First-principles data

## 3R-MoSe2, isolated sheet, thickness of 3 layers
r²SCAN+rVV10 results
remark: doubtful
electron affinity χ: 4.04 eV

## CoCuSi4 in R-3m, rhombohedral, (11-20) surface, film thickness 7.7 Å
DFT-PBEsol results
surface energy per unit area: 1.32 J/m²

## MoO6W in P4mm, tetragonal, niobium dopant on a tungsten site, 1 of 4 replaced
DFT (LDA) results
substitution energy E_sub: 0.10 eV

## TaS2 in R-3m, sheet, 2 layers
rev-vdW-DF2 results
computed VBM–CBM gap: 0.00 eV

## Co6Pd in C2/m, (100) surface, 11.7 Å film
DFT-PBEsol results
work function Φ: 4.44 eV

## As3Ge in Im-3m, cubic
DFT-PBEsol results
G_VRH: 55.10 GPa
Hill-averaged Young's modulus: 136.4 GPa

## HgP6Sn3Zn2 in P-4m2, tetragonal, neutral phosphorus-on-zinc antisite defect, 24-atom simulation cell, with respect to the elemental phases
DFT-PBE results
defect formation enthalpy ΔHf: 2.66 eV

## Cu2S, (001) slab, ≈8-Å-thick layer
DFT-HSE06 results
ionization energy: 5.24 eV

## BiNaSSe in R3m, rhombohedral, (11-20) surface, film thickness 8.2 Å
HSE06@PBE results
electron affinity χ: 2.91 eV

## Cu in Fm-3m, (311) surface, 14.0 Å film
rev-vdW-DF2 results
electronic density of states near the Fermi level (within about 0.2 eV): 0.313 states/eV per atom

## Mo2ReS8Ti in Pmm2, orthorhombic
DFT-PBE results
electronic density of states near the Fermi level (within about 0.4 eV): 0.440 states/eV per atom

## Hg2Zn3SeTe4 in Imm2
DFT (LDA) results
min. optical phonon freq. at Γ (imag. as negative): 14.59 1/cm

## tetragonal BaO4W
DFT-PBE results
computed largest Eg near the Fermi energy: 4.641 eV
computed highest occupied to lowest unoccupied eigenvalue gap: 4.641 eV

## Cd6SSe5 in Cm, monoclinic, neutral cadmium vacancy defect (site 4 of 6), 24-atom host supercell
r²SCAN+rVV10 results
remark: doubtful: the moment doesn't fit the electron count, so bands are partly filled on this k-mesh
total magnetic moment per cell: 1.462 μB
maximum atom-resolved spin moment: 0.238 μB

## I2Mg, neutral iodine vacancy defect in a sheet, 36-atom host supercell
DFT-r2SCAN results
total magnetic moment per cell: 1 μB
maximum atom-resolved spin moment: 0.056 μB

## AgO4Re in I41/a, tetragonal, (001) surface, film thickness 8.5 Å
SCAN results
ionization energy: 7.40 eV